Task: estimate the r2SCAN+rVV10 result for the etch step (*N)2(*NH)SiF + HCl(g) → (*N)(*NH)SiClF + *NH (HCl breaking the Si-N back bond (to *N)) on (0001)-oriented β-Si₃N₄ capped with F and NH at respective areal densities of 6.0 and 6.0 per nm² (1.50 nm² cell) (remark: the saddle covers only a later part of the step; charges from the smooth valence density).
Answer: total Bader charge Q of the gas-derived atoms in the TS structure -0.29 e

Q: What does rev-vdW-DF2 give for O diffusing inward at the Si-terminated hexagonal MoSi₂(10-11) surface (the most weakly bound atom of an adsorbed layer of 5.6 O atoms/nm² (4 per cell), with the others left on the surface, from its most stable site up to 2.15 Å deep to that 2.15 to 4.3 Å deep) (remark: not checked against measurements; not the effective barrier, as the route passes a lower minimum that would trap the atom)?
A: The saddle-point energy relative to the initial site, ZPE not included is 1.56 eV.

Q: What does r2SCAN+rVV10 give for the band of the C-H stretch of CH3 bonded to O (the highest in wavenumber of 3 such; one mode per cell) at the reacting site before the step OMe* + H* → MeOH (earlier: MeOH dissociates at a bond to H) on Ir(111) with no preadsorbed species (1.0 nm² cell) (remark: not checked against measurements)?
A: The infrared intensity per cell for polarization perpendicular to the surface is 19 km/mol.

Task: estimate the r2SCAN+rVV10//rev-vdW-DF2 result for the reaction Rh(acac)(cod)* → Rh(acac)* + cod* on Rh(211) (acac: acetylacetonate, cod: 1,5-cyclooctadiene) (remark: the same calculation in rev-vdW-DF2 missed its lab check; the barrier may be too low, as DFT didn't follow the whole path; the barrier may be far too high, as the path may not begin at the reactant's lowest pose; DFT didn't follow the whole path; the slab's lower magnetic state isn't used).
Answer: activation barrier relative to the adsorbed reactant 0.65 eV and transition-state energy relative to the gas-phase reactant -3.60 eV

Q: What does r2SCAN+rVV10 give for the ligand transfer F* + SiHCl(CH3)2 → Cl* + SiHF(CH3)2, which hands Cl to the added Zn atom (originally bonded to 5 F) on ZnF₂(110) with a single extra ZnF₂ formula unit (1.65 nm² cell)?
A: The Cl-Zn separation at the saddle point (bond formed in the reaction) is 2.21 Å, the Si-F separation at the saddle point (bond formed in the reaction) is 1.87 Å, the Si-Cl separation at the saddle point (bond broken in the reaction) is 2.52 Å, the r‡(F-Zn), shorter of two cleaved bonds is 2.03 Å, the F-Zn distance at the transition state, a bond that the reaction breaks, longer of two is 2.22 Å and the lower bound on the imaginary frequency of the transition state is 141 cm^-1.

Q: What does HISS give for N on S's site in zinc-blende ZnS [F-43m] (net spin 0 μB at charge +1 and 1 μB at charge 0) (remark: it has rearranged away from the named sites; a lower electronic state was found; the carrier changes its orbital on the way; one vibration describes it poorly; such barriers missed their lab check, and real ones can be far lower)?
A: The classical h⁺ capture barrier (CCD curve crossing, q_initial = 0) is 1.13 eV.

Q: What does DFT-r2SCAN give for an O atom (bonded to 1 Ga and 2 Zn; to 1 Ga and 3 Zn without the defect; 3.46 Å from the defect) at interstitial H (charge -1; as H on metal; nearest metals Ga at 1.5 Å, Zn at 2.2 Å, Ga at 2.7 Å, Ga at 3.2 Å and Zn at 3.7 Å) in amorphous gallium zinc oxide with an atomic Ga:Zn ratio of 2:1 (remark: not checked against measurements; a learned potential made the glass; usually not the lowest form at this charge; without the cell's charged background, about 0.2 eV higher per unit of positive charge; with the core hole its sign may differ)?
A: The initial-state O 1s core-level shift (CLS) from the mean O binding energy in the defect-free film is -0.46 eV and the initial-state O 1s core-level binding energy shift relative to the same atom in the defect-free structure is -0.34 eV.

Q: What does transition-state theory on RPBE with r2SCAN+rVV10's prefactor give for a single Cr atom adsorbed at a close-packed step of Cu(100) (remark: the same calculation in r2SCAN+rVV10 missed its lab check on barriers)?
A: The intralayer hop rate per path on the terrace, 25 °C is 1.8e+06 s⁻¹, the intralayer hop rate per path on the terrace, 100 °C is 3.2e+07 s⁻¹, the intralayer hop rate per path on the terrace, 250 °C is 8.7e+08 s⁻¹ and the intralayer hop rate per path on the terrace, 400 °C is 5.4e+09 s⁻¹.

Task: estimate the r2SCAN+rVV10 result for a surface Mo atom (bonded to H and 10 Mo, and to C and Ru of the adsorbate; 0.1 Å above the adsorbate-free surface's top heavy atom) beside intact adsorbed (benzene)(1,3-cyclohexadiene)ruthenium on bare (110)-oriented molybdenum surface (coverage 0.89 per nm²) (remark: partly dissociated, with a bond stretched by over 18%).
Answer: d(Mo–H) 2.09 Å, shortest Mo–Mo bond length 2.70 Å, longest Mo–Mo bond length 3.17 Å, distance from surface Mo to the bonded C atom of the adsorbate 2.46 Å and distance from surface Mo to the bonded Ru atom of the adsorbate 3.00 Å

Q: What does binary-encounter-Bethe (BEB) theory on G0W0 levels//ωB97X-D3(BJ) give for gaseous Pt(CO)3(PMe3) (name: tricarbonyl(trimethylphosphine)platinum) (remark: not checked against measurements)?
A: The total electron ionization cross section at 50 eV is 27.5 Å², the total electron ionization cross section at 70 eV is 29.3 Å², the total electron ionization cross section at 100 eV is 28.8 Å², the total electron ionization cross section at 200 eV is 23.3 Å², the total electron ionization cross section at 500 eV is 13.9 Å² and the total electron ionization cross section at 1000 eV is 8.49 Å².

Q: What does DFT-r2SCAN give for Ru_Al substitutional defect at the coincidence-site interface of Al₃Sc(111) and N-terminated WC-structured TaN(0001) (most stable site, one solute atom per 0.87 nm², matched at 1:4 surface cells, rotated by 0°, TaN strained by -1.6% and -1.6%) (remark: an idealized interface, with no sites tried inside the TaN)?
A: The minimum Ru-Sc distance from the solute is 2.73 Å, the minimum Ru-Al distance from the solute is 2.74 Å, the Bader charge of the ruthenium solute is -2.51 e and the Voronoi atomic volume of segregated Ru is 15.8 Å3.

Task: estimate the r2SCAN+rVV10 result for ZrO₂:(Ge,Sn) in the polar Pca2₁ phase, on 3.12% and 3.12% of cation sites respectively (stress-free, one quasi-random Zr30GeSnO64 cell, lowest unconstrained path found for polarization reversal in 32 formula units).
Answer: volume per cation at the transition state 34.04 Å3 and calculated band gap (at the transition state) 4.5 eV

Task: estimate the G0W0@r2SCAN + r2SCAN+rVV10 relaxation energies result for P_{Se} in ZnMgSe₂ [P-4m2, No. 115] (an ordered alloy) (remark: the host's gap may be too narrow; not converged with the cell's size; not checked against measurements).
Answer: acceptor level (-/0) above Ev 1.32 eV

Task: estimate the DFT-PBEsol result for the band of the Mo-O stretch of O bonded to Mo and Si (mixed with the Si-O stretch of O bonded to Mo and Si; one mode per cell) at the reacting site after the step O-H* + MoO2Cl2 → O-MoO2Cl* + HCl on Si(100)-(2×1) surface made up of H–Si–Si–OH dimers with all OH groups on one side of the row (1.2 nm² cell) (remark: not checked against measurements; the product may have lower forms; rough, from few k-points).
Answer: total in-plane IR intensity per cell (both components added) 32 km/mol

Q: What does r2SCAN+rVV10//rev-vdW-DF2 give for the reaction SiH2Cl2* → SiHCl2* + H* on Si-terminated tetragonal WSi2(112) precovered with 4.0 N(CH3)2 per nm² (1.24 nm² cell) (remark: the same calculation in rev-vdW-DF2 missed its lab check on clean surfaces' barriers; the barrier may be too high, as the path starts above the reactants' lowest state; it binds differently on the clean surface)?
A: The transition-state energy relative to that on the clean surface, both referenced to the gas phase is 0.53 eV.

Task: estimate the ωB97X-D3(BJ) result for the gas-phase reaction SiH(CH₃)₃ + PH₃ → CH₃Si(CH₃)₂PH₂ + H₂.
Answer: reacting Si-H bond length in reactant 1 1.49 Å, Mayer bond order (MBO) of the reactive Si–H bond in the first reactant 0.94, q_Hirshfeld(Si) in the first reactant 0.36 e, d(H–P) of the reacting bond in the second reactant 1.42 Å and MBO of the reacting H–P bond in reactant 2 0.98

Q: What does rev-vdW-DF2 give for the band of the C-C stretch of CH bonded to two C and two Ru (mixed with the bend of CH bonded to two C and two Ru; C-C stretch of CH bonded to two C and Ru; one mode per cell) at the reacting site after the step RuCp2 → C10H9Ru* + H* (RuCp2 dissociates at a C-H bond of a ring) on Ru(0001), with a quarter layer of O in hcp hollows (2×2) (1.0 nm² cell) (remark: such values missed their lab check in r2SCAN+rVV10; the product may have lower forms)?
A: The harmonic frequency is 947 cm^-1.

Q: What does r2SCAN on HSE06 geometries give for a nearest-neighbor Ti_{Hf}–V_{Hf} pair in hafnon (HfSiO₄) (charge -1, spin 1/2, about C1 symmetry, nucleus: O with 1 Si at 1.58 Å and 1 Hf at 2.00 Å, 2.9 Å from the atom with the most spin) (remark: this charge is never the stable one)?
A: The ¹⁷O quadrupolar coupling constant CQ is -3.44 MHz and the site spin magnetisation (Voronoi-cell integration) is 0.052 electrons.

Task: estimate the B3LYP-D4/C-PCM with 12 explicit outer waters result for aqueous [WO2(C9H6NO)(OH)2]⁻ (octahedral, singlet, ligand bound by 1 phenolic O and 1 ring N; ligand, in any protonation state: 8-hydroxyquinolinate).
Answer: mean bond length from W to the ligand's phenolic O 2.120 Å, average W–N(ring) bond length 2.352 Å, average W–O distance to the oxo ligands 1.765 Å, W–O(H) bond length (avg.) 1.954 Å, number of hydrogen bonds accepted from the solute by outer-shell water molecules 2 and number of H-bonds accepted by the solute from the outer waters 7

Task: estimate the DFT-r2SCAN result for an In atom (bonded to 6 O; 2.92 Å from the defect) at interstitial H (charge +1; as a hydroxyl; nearest metals Zn at 2.2 Å, In at 2.6 Å, In at 2.7 Å, In at 2.7 Å and In at 2.9 Å) in amorphous indium zinc oxide with an atomic In:Zn ratio of 1:1 (remark: not checked against measurements; a learned potential made the glass; without the cell's charged background, about 0.2 eV higher per unit of positive charge; with the core hole its sign may differ).
Answer: initial-state In 1s core-level shift (CLS) from the mean In binding energy in the defect-free film -0.07 eV and initial-state In 1s core-level binding energy shift relative to the same atom in the defect-free structure 0.04 eV

Task: estimate the ωB97M-V/C-PCM//B3LYP-D4 result for the wet-etch step in which aqueous HF₂⁻ breaks the In-N bond of the InN cluster model In(OH)₂(H₂O)-NHIn(OH)₂(H₂O) (3 further explicit waters, etchant at 1 mol/L, a path on which the metal first binds the new group) (remark: this method missed its lab check; includes the metal's uptake of water; the metal may hold too few waters; forms with a further bridge, which can be much lower, were left out).
Answer: Gibbs energy ΔG of the post-reactive complex relative to the reactants at infinite separation (25 °C) -101.1 kJ mol⁻¹

Task: estimate the CCSD(T) with measured sublimation enthalpies result for the reaction 6 AlH3(N(CH3)3)(g) + PtF6(g) → Pt(s) + 6 AlF(g) + 6 N(CH3)3(g) + 9 H2(g).
Answer: ΔH_rxn(298 K) -10.26 eV

Task: estimate the transition-state theory with Eckart tunneling on ωB97M-V//ωB97X-D3(BJ) result for Sn(N(CH₃)₂)4 + CH₃ → Sn(CH₃NCH₂)(N(CH₃)₂)3 + CH₄ (gas-phase abstraction).
Answer: base-10 logarithm of the high-pressure-limit probability of reaction per collision at 100 °C -7.4, base-10 logarithm of the high-pressure-limit probability of reaction per collision at 200 °C -6.7, base-10 logarithm of the high-pressure-limit probability of reaction per collision at 300 °C -6.1 and base-10 logarithm of the high-pressure-limit probability of reaction per collision at 400 °C -5.7

Q: What does r2SCAN+rVV10//rev-vdW-DF2 give for Al(CH3CH(CH2)CH3)2Cl adsorbed on the aluminum-terminated (110) face of D0₂₃-type ZrAl3 (remark: the same calculation in rev-vdW-DF2 missed its lab check on binding energies; some starts fell apart, so it may be short-lived)?
A: The free energy of adsorption with harmonic vibrational contributions at 200 °C and 10 Pa is -0.29 eV, the free energy of adsorption with harmonic vibrational contributions at 300 °C and 10 Pa is 0.01 eV and the free energy of adsorption with harmonic vibrational contributions at 400 °C and 10 Pa is 0.31 eV.